First-principles data

Task: estimate the PBEsol result for CuGa2MnRh2Ti2 (P-4m2, tetragonal).
Answer: B0 200 GPa

Task: estimate the SevenNet-0 (machine-learned potential) result for AgLi2InF6 (R3).
Answer: B0 24 GPa

Task: estimate the PBEsol result for B4Mo3V (Cmc21, orthorhombic) (Cmc21 atomic arrangement with 50% mixed pairs).
Answer: B0 318 GPa

Task: estimate the PET-OMat-S (machine-learned potential) result for Ge2Ni (C2/m, monoclinic).
Answer: B0 103 GPa